Computed values

formula & symmetry & case & theory & typical nearest-neighbour Cl–Cl separation [angstrom] & typical separation of Cl from its nearest Ti neighbour [angstrom] & typical separation of Cl from its nearest Al neighbour [angstrom] & typical nearest-neighbour Ti–Ti separation [angstrom] & typical separation of Ti from its nearest Al neighbour [angstrom] & typical nearest-neighbour Al–Al separation [angstrom] \\
\hline
Al3Ti & I4/mmm, tetragonal & random distribution of Cl on the Al sublattice, tetragonal D022, Al-site defect fraction 8%, equivalent to 6.2 in every 100 lattice sites & GGA-PBEsol & 3.08 & 2.50 & 2.72 & 3.74 & 2.69 & 2.68 \\